Relaxed structures from a DFT study of Ta at the Σ9 (111)/(-1-15)[1-10] asymmetric tilt grain boundary in fcc Cu

They can include metastable forms and reference structures, such as a clean host or a free molecule. Learned potentials proposed many of the starting structures, and made any amorphous part.

A periodic cell (Cu215Ta), relaxed in r2SCAN with the first 36 atoms held:
216
Lattice="7.5851 0 0 0 13.1378 0 0 6.1468 25.0538" pbc="T T T"
Cu 1.896 10.55 0.314
Cu 4.425 10.55 0.314
Cu 6.953 10.55 0.314
Cu 0.632 3.901 0.611
Cu 3.16 3.901 0.611
Cu 5.689 3.901 0.611
Cu 0.632 8.397 0.719
Cu 3.16 8.397 0.719
Cu 5.689 8.397 0.719
Cu 0.632 12.744 0.746
Cu 3.16 12.744 0.746
Cu 5.689 12.744 0.746
Cu 1.896 1.789 0.836
Cu 4.425 1.789 0.836
Cu 6.953 1.789 0.836
Cu 1.896 6.117 0.781
Cu 4.425 6.117 0.781
Cu 6.953 6.117 0.781
Cu 0.632 15.671 23.063
Cu 3.16 15.671 23.063
Cu 5.689 15.671 23.063
Cu 1.896 9.427 23.231
Cu 4.425 9.427 23.231
Cu 6.953 9.427 23.231
Cu 0.632 18.055 23.549
Cu 3.16 18.055 23.549
Cu 5.689 18.055 23.549
Cu 0.632 11.553 23.761
Cu 3.16 11.553 23.761
Cu 5.689 11.553 23.761
Cu 0.632 7.413 23.896
Cu 3.16 7.413 23.896
Cu 5.689 7.413 23.896
Cu 1.896 13.727 23.872
Cu 4.425 13.727 23.872
Cu 6.953 13.727 23.872
Cu 0.636 9.913 2.616
Cu 3.164 9.915 2.618
Cu 5.694 9.914 2.619
Cu 1.899 12.044 2.749
Cu 4.428 12.043 2.749
Cu 6.957 12.044 2.75
Cu 0.635 1.092 2.838
Cu 3.163 1.091 2.839
Cu 5.692 1.092 2.84
Cu 1.901 3.303 2.785
Cu 4.43 3.303 2.785
Cu 6.957 3.303 2.786
Cu 0.636 5.457 2.804
Cu 3.162 5.455 2.798
Cu 5.694 5.455 2.799
Cu 1.9 7.683 2.756
Cu 4.428 7.679 2.756
Cu 6.957 7.683 2.756
Cu 1.905 9.176 4.744
Cu 4.434 9.177 4.74
Cu 6.963 9.176 4.744
Cu 0.641 6.967 4.804
Cu 3.167 6.964 4.803
Cu 5.7 6.965 4.802
Cu 0.642 11.336 4.788
Cu 3.168 11.34 4.793
Cu 5.699 11.339 4.792
Cu 0.642 2.579 4.863
Cu 3.171 2.579 4.865
Cu 5.699 2.58 4.867
Cu 1.906 4.759 4.868
Cu 4.434 4.764 4.857
Cu 6.962 4.76 4.869
Cu 1.905 13.524 4.853
Cu 4.434 13.523 4.854
Cu 6.963 13.523 4.854
Cu 0.644 8.448 6.829
Cu 3.171 8.45 6.824
Cu 5.701 8.45 6.824
Cu 1.908 1.862 6.933
Cu 4.436 1.863 6.938
Cu 6.966 1.862 6.935
Cu 0.643 4.033 6.942
Cu 3.177 4.038 6.937
Cu 5.694 4.037 6.939
Cu 1.905 6.252 6.866
Cu 4.436 6.257 6.856
Cu 6.965 6.253 6.867
Cu 1.907 10.62 6.857
Cu 4.436 10.622 6.854
Cu 6.965 10.62 6.856
Cu 0.645 12.816 6.874
Cu 3.17 12.819 6.877
Cu 5.702 12.819 6.877
Cu 0.645 5.542 8.904
Cu 3.188 5.548 8.895
Cu 5.691 5.55 8.895
Cu 1.913 7.745 8.903
Cu 6.968 7.746 8.904
Cu 4.44 7.753 8.895
Cu 0.648 9.883 8.94
Cu 3.176 9.886 8.937
Cu 5.704 9.886 8.937
Cu 1.913 12.102 8.883
Cu 4.442 12.109 8.884
Cu 6.972 12.102 8.882
Cu 0.651 14.303 9.008
Cu 3.177 14.296 8.992
Cu 5.706 14.296 8.99
Cu 1.922 3.303 9.056
Cu 4.439 3.293 9.065
Cu 6.954 3.303 9.061
Cu 4.442 4.813 10.933
Cu 1.95 4.876 10.904
Cu 6.931 4.875 10.906
Cu 0.65 7.084 10.933
Cu 3.188 7.092 10.928
Cu 5.697 7.093 10.929
Cu 0.654 11.388 10.877
Cu 3.188 11.382 10.875
Cu 5.702 11.382 10.873
Cu 1.934 13.547 10.997
Cu 6.955 13.545 10.995
Cu 4.445 13.566 10.992
Cu 1.918 9.285 11.156
Cu 4.447 9.285 11.157
Cu 6.974 9.287 11.156
Ta 0.648 15.838 11.443
Cu 3.208 15.795 11.45
Cu 5.674 15.793 11.461
Cu 0.645 5.476 12.849
Cu 3.177 5.521 12.871
Cu 5.699 5.521 12.873
Cu 1.919 11.833 12.887
Cu 4.444 11.847 12.882
Cu 6.968 11.831 12.886
Cu 1.906 7.697 13.016
Cu 4.436 7.705 13.019
Cu 6.969 7.698 13.016
Cu 1.939 14.336 13.265
Cu 6.948 14.331 13.264
Cu 4.443 14.354 13.26
Cu 0.65 9.827 13.578
Cu 3.18 9.831 13.583
Cu 5.704 9.829 13.582
Cu 1.924 3.591 13.79
Cu 4.44 3.603 13.782
Cu 6.958 3.589 13.789
Cu 0.65 12.715 14.741
Cu 3.187 12.705 14.756
Cu 5.696 12.706 14.756
Cu 1.899 6.064 14.855
Cu 4.434 6.066 14.859
Cu 6.97 6.064 14.855
Cu 1.916 8.462 15.327
Cu 4.443 8.467 15.332
Cu 6.972 8.462 15.327
Cu 0.648 15.107 15.299
Cu 3.184 15.106 15.316
Cu 5.699 15.106 15.315
Cu 1.908 10.857 15.763
Cu 4.437 10.851 15.787
Cu 6.966 10.858 15.763
Cu 0.641 4.314 15.986
Cu 3.173 4.315 15.987
Cu 5.696 4.314 15.986
Cu 1.908 13.408 16.737
Cu 4.438 13.41 16.749
Cu 6.968 13.407 16.736
Cu 0.644 6.848 16.83
Cu 3.173 6.845 16.826
Cu 5.701 6.846 16.826
Cu 3.168 9.246 17.36
Cu 5.705 9.247 17.359
Cu 0.644 9.251 17.354
Cu 1.905 15.807 17.385
Cu 4.434 15.813 17.396
Cu 6.963 15.807 17.384
Cu 0.639 11.624 17.902
Cu 3.165 11.625 17.903
Cu 5.698 11.624 17.902
Cu 1.905 5.098 18.034
Cu 4.432 5.103 18.043
Cu 6.959 5.098 18.034
Cu 0.641 14.14 18.783
Cu 3.169 14.142 18.785
Cu 5.699 14.143 18.785
Cu 1.906 7.597 18.877
Cu 4.435 7.601 18.876
Cu 6.964 7.597 18.877
Cu 1.9 9.971 19.425
Cu 4.43 9.972 19.425
Cu 6.959 9.97 19.425
Cu 0.638 16.567 19.429
Cu 3.165 16.569 19.43
Cu 5.697 16.57 19.43
Cu 1.9 12.37 19.944
Cu 4.429 12.37 19.945
Cu 6.957 12.37 19.944
Cu 0.636 5.827 20.068
Cu 3.163 5.833 20.07
Cu 5.694 5.834 20.07
Cu 1.903 14.937 20.845
Cu 4.431 14.938 20.847
Cu 6.96 14.938 20.845
Cu 0.637 8.368 21.014
Cu 3.167 8.368 21.018
Cu 5.694 8.368 21.018
Cu 0.63 10.756 21.456
Cu 3.158 10.754 21.456
Cu 5.688 10.754 21.455
Cu 1.898 17.272 21.512
Cu 4.426 17.273 21.509
Cu 6.954 17.272 21.513
Cu 0.637 13.155 21.898
Cu 3.165 13.154 21.898
Cu 5.695 13.153 21.898
Cu 1.896 6.525 22.052
Cu 4.425 6.524 22.053
Cu 6.956 6.525 22.052

A periodic cell (Cu215Ta), relaxed in r2SCAN with the first 36 atoms held:
216
Lattice="7.5851 0 0 0 13.1378 0 0 6.1468 25.0538" pbc="T T T"
Cu 1.896 10.55 0.314
Cu 4.425 10.55 0.314
Cu 6.953 10.55 0.314
Cu 0.632 3.901 0.611
Cu 3.16 3.901 0.611
Cu 5.689 3.901 0.611
Cu 0.632 8.397 0.719
Cu 3.16 8.397 0.719
Cu 5.689 8.397 0.719
Cu 0.632 12.744 0.746
Cu 3.16 12.744 0.746
Cu 5.689 12.744 0.746
Cu 1.896 1.789 0.836
Cu 4.425 1.789 0.836
Cu 6.953 1.789 0.836
Cu 1.896 6.117 0.781
Cu 4.425 6.117 0.781
Cu 6.953 6.117 0.781
Cu 0.632 15.671 23.063
Cu 3.16 15.671 23.063
Cu 5.689 15.671 23.063
Cu 1.896 9.427 23.231
Cu 4.425 9.427 23.231
Cu 6.953 9.427 23.231
Cu 0.632 18.055 23.549
Cu 3.16 18.055 23.549
Cu 5.689 18.055 23.549
Cu 0.632 11.553 23.761
Cu 3.16 11.553 23.761
Cu 5.689 11.553 23.761
Cu 0.632 7.413 23.896
Cu 3.16 7.413 23.896
Cu 5.689 7.413 23.896
Cu 1.896 13.727 23.872
Cu 4.425 13.727 23.872
Cu 6.953 13.727 23.872
Cu 0.636 9.899 2.623
Cu 3.164 9.9 2.618
Cu 5.693 9.901 2.618
Cu 1.898 12.03 2.739
Cu 4.428 12.032 2.741
Cu 6.957 12.03 2.74
Cu 0.635 1.082 2.834
Cu 3.163 1.083 2.832
Cu 5.694 1.083 2.832
Cu 1.903 3.294 2.784
Cu 4.43 3.296 2.787
Cu 6.958 3.294 2.785
Cu 0.636 5.443 2.806
Cu 3.164 5.444 2.804
Cu 5.694 5.445 2.804
Cu 1.9 7.667 2.758
Cu 4.429 7.666 2.759
Cu 6.957 7.667 2.759
Cu 1.906 9.153 4.743
Cu 4.434 9.153 4.738
Cu 6.961 9.153 4.744
Cu 0.641 6.941 4.813
Cu 3.169 6.939 4.812
Cu 5.698 6.94 4.813
Cu 0.64 11.317 4.782
Cu 3.166 11.319 4.778
Cu 5.698 11.319 4.778
Cu 1.906 13.505 4.84
Cu 4.432 13.507 4.837
Cu 6.96 13.505 4.839
Cu 0.642 2.567 4.86
Cu 3.171 2.566 4.861
Cu 5.698 2.565 4.86
Cu 1.905 4.738 4.877
Cu 4.433 4.743 4.878
Cu 6.962 4.738 4.877
Cu 0.644 8.418 6.827
Cu 3.173 8.418 6.821
Cu 5.698 8.418 6.822
Cu 1.906 10.593 6.845
Cu 4.435 10.594 6.832
Cu 6.962 10.594 6.845
Cu 1.909 1.841 6.913
Cu 4.436 1.841 6.918
Cu 6.963 1.841 6.913
Cu 1.906 6.217 6.881
Cu 4.435 6.222 6.888
Cu 6.963 6.217 6.881
Cu 0.643 12.788 6.852
Cu 3.173 12.79 6.855
Cu 5.698 12.79 6.854
Cu 0.643 4.005 6.966
Cu 3.171 4.006 6.962
Cu 5.699 4.005 6.961
Cu 0.647 5.5 8.938
Cu 3.175 5.494 8.934
Cu 5.704 5.493 8.934
Cu 1.916 7.712 8.894
Cu 4.44 7.718 8.904
Cu 6.966 7.713 8.895
Cu 0.647 9.869 8.929
Cu 3.176 9.861 8.911
Cu 5.701 9.862 8.911
Cu 1.907 12.083 8.869
Cu 4.441 12.075 8.863
Cu 6.974 12.084 8.869
Cu 0.648 14.267 8.935
Cu 3.181 14.262 8.949
Cu 5.7 14.263 8.949
Cu 1.913 3.253 9.088
Cu 4.44 3.251 9.09
Cu 6.968 3.253 9.09
Cu 3.185 11.371 10.845
Cu 5.706 11.37 10.847
Cu 0.654 7.045 10.929
Cu 3.185 7.032 10.927
Cu 5.703 7.033 10.925
Cu 0.651 11.377 10.898
Cu 1.91 13.614 10.938
Cu 6.976 13.612 10.938
Cu 1.915 4.78 10.967
Cu 4.441 4.769 10.965
Cu 6.969 4.782 10.967
Cu 4.443 13.568 10.962
Cu 1.923 9.248 11.104
Cu 4.445 9.25 11.103
Cu 6.967 9.248 11.103
Cu 0.65 15.793 11.427
Cu 3.181 15.777 11.435
Cu 5.704 15.778 11.434
Cu 1.994 12.019 12.809
Cu 6.891 12.02 12.812
Cu 0.645 5.547 12.882
Cu 3.181 5.529 12.884
Cu 5.692 5.529 12.882
Cu 4.444 11.886 12.854
Cu 1.932 7.713 13.01
Cu 4.44 7.725 13.009
Cu 6.951 7.711 13.007
Cu 1.92 14.431 13.229
Cu 4.45 14.363 13.229
Cu 6.98 14.432 13.228
Ta 0.649 9.975 13.493
Cu 3.204 9.886 13.562
Cu 5.68 9.878 13.562
Cu 1.904 3.641 13.783
Cu 4.436 3.602 13.757
Cu 6.968 3.644 13.781
Cu 0.652 12.721 14.7
Cu 3.185 12.743 14.741
Cu 5.702 12.744 14.742
Cu 1.907 6.092 14.87
Cu 4.434 6.094 14.87
Cu 6.959 6.089 14.868
Cu 1.927 8.494 15.328
Cu 4.438 8.499 15.332
Cu 6.953 8.488 15.326
Cu 0.648 15.124 15.294
Cu 3.177 15.124 15.291
Cu 5.707 15.125 15.291
Cu 1.919 10.892 15.798
Cu 4.441 10.89 15.791
Cu 6.963 10.89 15.798
Cu 0.641 4.329 15.981
Cu 3.17 4.325 15.972
Cu 5.696 4.325 15.973
Cu 1.906 13.419 16.727
Cu 4.441 13.421 16.733
Cu 6.976 13.418 16.727
Cu 0.643 6.87 16.832
Cu 3.178 6.861 16.843
Cu 5.691 6.862 16.842
Cu 0.644 9.268 17.357
Cu 3.176 9.266 17.37
Cu 5.698 9.265 17.369
Cu 1.908 15.816 17.379
Cu 4.435 15.82 17.378
Cu 6.963 15.815 17.378
Cu 0.642 11.648 17.919
Cu 3.175 11.648 17.92
Cu 5.695 11.647 17.92
Cu 1.903 5.108 18.027
Cu 4.431 5.098 18.037
Cu 6.959 5.109 18.027
Cu 3.173 14.15 18.775
Cu 5.699 14.15 18.776
Cu 0.643 14.152 18.779
Cu 1.904 7.611 18.881
Cu 4.434 7.613 18.891
Cu 6.963 7.611 18.88
Cu 1.9 9.983 19.426
Cu 4.43 9.989 19.435
Cu 6.96 9.983 19.426
Cu 0.638 16.578 19.421
Cu 3.164 16.574 19.425
Cu 5.698 16.574 19.424
Cu 1.904 12.383 19.95
Cu 4.431 12.39 19.961
Cu 6.958 12.383 19.95
Cu 0.635 5.837 20.065
Cu 3.162 5.837 20.065
Cu 5.693 5.836 20.064
Cu 1.903 14.943 20.839
Cu 4.432 14.946 20.839
Cu 6.962 14.943 20.84
Cu 0.637 8.375 21.022
Cu 3.164 8.378 21.024
Cu 5.694 8.377 21.023
Cu 0.631 10.762 21.457
Cu 3.156 10.765 21.459
Cu 5.691 10.765 21.458
Cu 1.897 17.276 21.509
Cu 4.426 17.277 21.51
Cu 6.955 17.276 21.509
Cu 0.638 13.16 21.9
Cu 3.164 13.167 21.902
Cu 5.697 13.167 21.902
Cu 6.953 6.528 22.05
Cu 1.897 6.528 22.05
Cu 4.425 6.528 22.05

A periodic cell (Cu215Ta), relaxed in r2SCAN with the first 36 atoms held:
216
Lattice="7.5851 0 0 0 13.1378 0 0 6.1468 25.0538" pbc="T T T"
Cu 1.896 10.55 0.314
Cu 4.425 10.55 0.314
Cu 6.953 10.55 0.314
Cu 0.632 3.901 0.611
Cu 3.16 3.901 0.611
Cu 5.689 3.901 0.611
Cu 0.632 8.397 0.719
Cu 3.16 8.397 0.719
Cu 5.689 8.397 0.719
Cu 0.632 12.744 0.746
Cu 3.16 12.744 0.746
Cu 5.689 12.744 0.746
Cu 1.896 1.789 0.836
Cu 4.425 1.789 0.836
Cu 6.953 1.789 0.836
Cu 1.896 6.117 0.781
Cu 4.425 6.117 0.781
Cu 6.953 6.117 0.781
Cu 0.632 15.671 23.063
Cu 3.16 15.671 23.063
Cu 5.689 15.671 23.063
Cu 1.896 9.427 23.231
Cu 4.425 9.427 23.231
Cu 6.953 9.427 23.231
Cu 0.632 18.055 23.549
Cu 3.16 18.055 23.549
Cu 5.689 18.055 23.549
Cu 0.632 11.553 23.761
Cu 3.16 11.553 23.761
Cu 5.689 11.553 23.761
Cu 0.632 7.413 23.896
Cu 3.16 7.413 23.896
Cu 5.689 7.413 23.896
Cu 1.896 13.727 23.872
Cu 4.425 13.727 23.872
Cu 6.953 13.727 23.872
Cu 0.636 9.904 2.615
Cu 3.165 9.904 2.615
Cu 5.693 9.904 2.621
Cu 1.899 12.035 2.738
Cu 4.427 12.035 2.737
Cu 6.956 12.036 2.737
Cu 0.635 1.089 2.83
Cu 3.164 1.089 2.829
Cu 5.692 1.089 2.83
Cu 1.902 3.299 2.787
Cu 4.429 3.301 2.785
Cu 6.959 3.301 2.785
Cu 0.637 5.448 2.807
Cu 3.163 5.448 2.806
Cu 5.693 5.449 2.808
Cu 1.9 7.668 2.762
Cu 4.428 7.67 2.759
Cu 6.958 7.67 2.759
Cu 1.906 9.158 4.738
Cu 4.434 9.158 4.741
Cu 6.963 9.158 4.74
Cu 0.64 6.944 4.819
Cu 3.17 6.945 4.819
Cu 5.698 6.948 4.815
Cu 0.64 11.323 4.771
Cu 3.169 11.323 4.771
Cu 5.697 11.329 4.775
Cu 1.905 13.517 4.831
Cu 4.433 13.516 4.832
Cu 6.961 13.517 4.832
Cu 0.64 2.575 4.862
Cu 3.17 2.575 4.861
Cu 5.698 2.577 4.859
Cu 1.905 4.746 4.884
Cu 4.431 4.75 4.882
Cu 6.962 4.749 4.883
Cu 0.643 8.425 6.823
Cu 3.172 8.425 6.823
Cu 5.7 8.428 6.826
Cu 1.907 10.6 6.83
Cu 4.436 10.603 6.832
Cu 6.963 10.603 6.832
Cu 0.643 12.802 6.836
Cu 3.173 12.801 6.836
Cu 5.7 12.809 6.845
Cu 1.908 1.852 6.915
Cu 4.438 1.855 6.913
Cu 6.962 1.855 6.913
Cu 1.906 6.225 6.893
Cu 4.439 6.229 6.897
Cu 6.959 6.229 6.897
Cu 0.64 4.019 6.97
Cu 3.172 4.018 6.969
Cu 5.7 4.022 6.965
Cu 1.913 12.093 8.832
Cu 4.444 12.095 8.839
Cu 6.967 12.095 8.839
Cu 1.913 7.726 8.896
Cu 4.445 7.726 8.903
Cu 6.966 7.727 8.904
Cu 0.648 9.871 8.909
Cu 3.175 9.87 8.909
Cu 5.704 9.872 8.915
Cu 0.644 14.279 8.944
Cu 3.181 14.278 8.943
Cu 0.645 5.514 8.958
Cu 3.176 5.513 8.957
Cu 5.704 5.504 8.972
Cu 5.705 14.288 8.958
Cu 1.912 3.28 9.08
Cu 4.441 3.275 9.082
Cu 6.966 3.275 9.083
Cu 0.644 11.401 10.816
Cu 3.187 11.4 10.816
Cu 5.708 11.394 10.832
Cu 0.654 7.099 10.927
Cu 3.178 7.102 10.925
Cu 5.709 7.077 10.944
Cu 1.918 13.541 10.924
Cu 4.45 13.564 10.949
Cu 6.966 13.564 10.948
Cu 1.913 4.775 11.008
Cu 4.44 4.761 11.005
Cu 6.973 4.76 11.007
Cu 1.916 9.311 11.123
Cu 4.444 9.298 11.111
Cu 6.974 9.299 11.114
Cu 0.653 15.724 11.358
Cu 3.17 15.723 11.354
Cu 5.705 15.741 11.383
Cu 1.914 11.785 12.811
Cu 4.439 11.882 12.818
Cu 6.973 11.88 12.818
Cu 5.702 5.635 12.891
Cu 0.612 5.68 12.876
Cu 3.205 5.684 12.872
Cu 1.908 7.821 13.03
Cu 4.452 7.827 13.031
Cu 6.949 7.826 13.033
Cu 1.905 14.225 13.192
Cu 4.43 14.399 13.212
Cu 6.973 14.395 13.212
Ta 1.915 3.589 13.588
Cu 4.473 3.67 13.724
Cu 6.936 3.664 13.725
Cu 0.637 9.909 13.683
Cu 3.188 9.908 13.684
Cu 5.705 9.94 13.674
Cu 0.646 12.678 14.704
Cu 3.177 12.68 14.704
Cu 5.704 12.728 14.695
Cu 1.909 6.114 14.872
Cu 4.438 6.121 14.884
Cu 6.964 6.122 14.886
Cu 0.635 15.085 15.264
Cu 3.182 15.088 15.266
Cu 5.7 15.131 15.269
Cu 1.913 8.501 15.372
Cu 4.445 8.503 15.37
Cu 6.968 8.504 15.371
Cu 1.91 10.888 15.833
Cu 4.444 10.898 15.83
Cu 6.959 10.899 15.831
Cu 0.639 4.311 15.943
Cu 3.177 4.312 15.945
Cu 5.701 4.333 15.969
Cu 1.909 13.402 16.706
Cu 4.445 13.401 16.712
Cu 6.956 13.402 16.712
Cu 0.648 6.866 16.855
Cu 3.172 6.866 16.856
Cu 5.701 6.868 16.855
Cu 0.643 9.263 17.395
Cu 3.175 9.262 17.395
Cu 5.7 9.269 17.398
Cu 1.906 15.807 17.35
Cu 4.436 15.809 17.361
Cu 6.963 15.809 17.359
Cu 0.639 11.649 17.929
Cu 3.168 11.647 17.928
Cu 5.696 11.642 17.944
Cu 1.905 5.094 18.014
Cu 4.435 5.099 18.027
Cu 6.961 5.099 18.026
Cu 0.642 14.144 18.755
Cu 3.168 14.145 18.756
Cu 5.698 14.147 18.761
Cu 1.907 7.609 18.907
Cu 4.438 7.606 18.904
Cu 6.962 7.606 18.904
Cu 1.901 9.989 19.444
Cu 6.961 9.984 19.449
Cu 0.64 16.565 19.407
Cu 3.165 16.565 19.407
Cu 5.695 16.569 19.412
Cu 4.427 9.984 19.45
Cu 1.9 12.391 19.959
Cu 4.428 12.392 19.959
Cu 6.958 12.392 19.959
Cu 0.637 5.822 20.059
Cu 3.164 5.821 20.059
Cu 5.694 5.827 20.071
Cu 1.903 14.938 20.828
Cu 4.431 14.94 20.829
Cu 6.959 14.94 20.828
Cu 0.639 8.377 21.037
Cu 3.165 8.377 21.036
Cu 5.695 8.379 21.038
Cu 0.632 10.769 21.465
Cu 3.157 10.77 21.464
Cu 5.688 10.77 21.464
Cu 1.897 17.267 21.505
Cu 4.426 17.268 21.505
Cu 6.955 17.269 21.504
Cu 0.636 13.17 21.905
Cu 3.165 13.169 21.905
Cu 5.694 13.169 21.905
Cu 1.897 6.518 22.047
Cu 4.423 6.523 22.048
Cu 6.957 6.523 22.047

A periodic cell (Cu215Ta), relaxed in r2SCAN with the first 36 atoms held:
216
Lattice="7.5851 0 0 0 13.1378 0 0 6.1468 25.0538" pbc="T T T"
Cu 1.896 10.55 0.314
Cu 4.425 10.55 0.314
Cu 6.953 10.55 0.314
Cu 0.632 3.901 0.611
Cu 3.16 3.901 0.611
Cu 5.689 3.901 0.611
Cu 0.632 8.397 0.719
Cu 3.16 8.397 0.719
Cu 5.689 8.397 0.719
Cu 0.632 12.744 0.746
Cu 3.16 12.744 0.746
Cu 5.689 12.744 0.746
Cu 1.896 1.789 0.836
Cu 4.425 1.789 0.836
Cu 6.953 1.789 0.836
Cu 1.896 6.117 0.781
Cu 4.425 6.117 0.781
Cu 6.953 6.117 0.781
Cu 0.632 15.671 23.063
Cu 3.16 15.671 23.063
Cu 5.689 15.671 23.063
Cu 1.896 9.427 23.231
Cu 4.425 9.427 23.231
Cu 6.953 9.427 23.231
Cu 0.632 18.055 23.549
Cu 3.16 18.055 23.549
Cu 5.689 18.055 23.549
Cu 0.632 11.553 23.761
Cu 3.16 11.553 23.761
Cu 5.689 11.553 23.761
Cu 0.632 7.413 23.896
Cu 3.16 7.413 23.896
Cu 5.689 7.413 23.896
Cu 1.896 13.727 23.872
Cu 4.425 13.727 23.872
Cu 6.953 13.727 23.872
Cu 0.633 9.907 2.618
Cu 3.163 9.907 2.617
Cu 5.692 9.908 2.616
Cu 1.899 12.042 2.736
Cu 4.425 12.041 2.73
Cu 6.957 12.041 2.731
Cu 0.635 1.101 2.825
Cu 3.164 1.101 2.824
Cu 5.691 1.099 2.822
Cu 1.901 3.31 2.783
Cu 4.429 3.312 2.786
Cu 6.958 3.311 2.787
Cu 0.635 5.458 2.816
Cu 3.164 5.459 2.815
Cu 5.692 5.457 2.814
Cu 1.899 7.675 2.763
Cu 4.428 7.674 2.764
Cu 6.956 7.674 2.765
Cu 1.905 9.166 4.742
Cu 4.433 9.165 4.744
Cu 6.96 9.166 4.745
Cu 0.641 6.958 4.829
Cu 3.168 6.959 4.827
Cu 5.697 6.957 4.83
Cu 0.64 11.336 4.766
Cu 3.167 11.335 4.766
Cu 5.696 11.339 4.752
Cu 1.904 13.536 4.816
Cu 4.431 13.532 4.816
Cu 6.961 13.533 4.815
Cu 0.641 2.592 4.861
Cu 3.168 2.592 4.861
Cu 5.697 2.592 4.856
Cu 1.905 4.759 4.888
Cu 4.433 4.763 4.895
Cu 6.96 4.763 4.895
Cu 0.642 8.442 6.84
Cu 3.17 8.442 6.839
Cu 5.698 8.441 6.847
Cu 1.905 10.616 6.824
Cu 4.438 10.622 6.812
Cu 6.958 10.622 6.815
Cu 0.644 12.826 6.813
Cu 3.167 12.825 6.812
Cu 5.699 12.826 6.805
Cu 1.907 1.873 6.913
Cu 4.434 1.875 6.906
Cu 6.964 1.876 6.906
Cu 1.906 6.246 6.905
Cu 4.432 6.25 6.913
Cu 6.963 6.251 6.913
Cu 0.642 4.035 6.982
Cu 3.17 4.035 6.983
Cu 5.698 4.037 6.981
Cu 1.909 12.135 8.806
Cu 4.447 12.141 8.794
Cu 6.959 12.142 8.794
Cu 1.912 7.755 8.944
Cu 4.436 7.755 8.94
Cu 6.97 7.756 8.939
Cu 0.634 9.91 8.914
Cu 3.18 9.911 8.91
Cu 5.699 9.912 8.902
Cu 0.644 14.301 8.936
Cu 3.176 14.3 8.936
Cu 5.702 14.303 8.926
Cu 0.647 5.524 8.962
Cu 3.173 5.525 8.963
Cu 5.702 5.536 8.964
Cu 1.909 3.279 9.11
Cu 4.44 3.284 9.11
Cu 6.965 3.284 9.11
Cu 0.615 11.531 10.771
Cu 3.211 11.531 10.769
Cu 5.707 11.49 10.785
Cu 1.911 13.659 10.947
Cu 4.452 13.671 10.943
Cu 6.955 13.672 10.945
Cu 1.913 4.799 10.993
Cu 4.447 4.799 10.994
Cu 6.962 4.798 10.994
Cu 0.642 7.054 10.98
Cu 3.188 7.058 10.981
Cu 5.707 7.087 10.966
Cu 4.474 9.354 11.13
Cu 6.935 9.351 11.132
Ta 1.911 9.373 11.273
Cu 0.647 15.816 11.497
Cu 3.176 15.812 11.496
Cu 5.703 15.818 11.51
Cu 1.914 11.825 12.783
Cu 4.441 11.832 12.804
Cu 6.973 11.833 12.805
Cu 0.644 5.53 12.925
Cu 3.173 5.531 12.925
Cu 5.701 5.573 12.913
Cu 4.429 7.785 13.029
Cu 6.977 7.781 13.031
Cu 1.909 7.676 13.146
Cu 1.917 14.328 13.242
Cu 4.441 14.328 13.239
Cu 6.977 14.33 13.24
Cu 4.443 3.592 13.746
Cu 6.96 3.593 13.747
Cu 0.66 9.89 13.715
Cu 3.176 9.89 13.715
Cu 5.71 9.895 13.685
Cu 1.909 3.584 13.76
Cu 0.655 12.665 14.696
Cu 3.174 12.665 14.695
Cu 5.706 12.671 14.691
Cu 1.907 6.043 14.943
Cu 4.435 6.099 14.892
Cu 6.962 6.098 14.893
Cu 0.646 15.076 15.278
Cu 3.179 15.075 15.277
Cu 5.705 15.09 15.278
Cu 1.919 8.468 15.411
Cu 4.456 8.478 15.379
Cu 6.969 8.478 15.379
Cu 4.444 10.876 15.84
Cu 6.966 10.875 15.841
Cu 1.912 10.875 15.851
Cu 0.625 4.277 15.958
Cu 3.185 4.277 15.956
Cu 5.697 4.3 15.957
Cu 1.911 13.384 16.707
Cu 4.442 13.382 16.701
Cu 6.965 13.382 16.702
Cu 5.702 6.85 16.871
Cu 0.638 6.85 16.872
Cu 3.181 6.851 16.872
Cu 0.642 9.254 17.403
Cu 3.181 9.254 17.403
Cu 5.704 9.254 17.409
Cu 1.907 15.788 17.358
Cu 4.437 15.785 17.365
Cu 6.959 15.785 17.365
Cu 0.639 11.638 17.939
Cu 3.171 11.637 17.939
Cu 5.698 11.638 17.946
Cu 1.903 5.075 18.012
Cu 4.431 5.076 18.022
Cu 6.96 5.076 18.022
Cu 0.642 14.13 18.757
Cu 3.171 14.129 18.757
Cu 5.699 14.128 18.761
Cu 1.907 7.598 18.911
Cu 4.436 7.598 18.915
Cu 6.963 7.598 18.915
Cu 0.639 16.552 19.412
Cu 3.165 16.552 19.413
Cu 5.695 16.553 19.414
Cu 1.903 9.976 19.452
Cu 4.431 9.977 19.454
Cu 6.962 9.977 19.454
Cu 1.902 12.381 19.963
Cu 4.428 12.383 19.965
Cu 6.961 12.383 19.965
Cu 0.637 5.811 20.059
Cu 3.163 5.811 20.06
Cu 5.692 5.811 20.062
Cu 1.903 14.931 20.829
Cu 4.432 14.93 20.83
Cu 6.96 14.93 20.83
Cu 0.638 8.371 21.044
Cu 3.166 8.371 21.044
Cu 5.694 8.372 21.044
Cu 0.634 10.764 21.468
Cu 3.16 10.763 21.468
Cu 5.69 10.764 21.464
Cu 1.897 17.262 21.505
Cu 4.425 17.26 21.506
Cu 6.955 17.26 21.505
Cu 0.638 13.164 21.907
Cu 3.165 13.164 21.907
Cu 5.694 13.163 21.908
Cu 1.897 6.515 22.048
Cu 4.425 6.514 22.047
Cu 6.955 6.513 22.046
